Computed values

CuBaS₂ [P4/mmm] by DFT-HSE06 -> C33 85.02 GPa, C44 28.03 GPa, Poisson's ratio (Hill) 0.295, polycrystalline P-wave velocity 4.455 km s⁻¹, isotropic aggregate VS 2.401 km s⁻¹, elastic-constant Debye temperature TD 275.8 K
TaTiSi [P4/mbm] by DFT-HSE06 -> C33 365.7 GPa, C44 162.6 GPa, Poisson's ratio (Hill) 0.210, polycrystalline P-wave velocity 6.457 km s⁻¹, isotropic aggregate VS 3.910 km s⁻¹, elastic-constant Debye temperature TD 514.9 K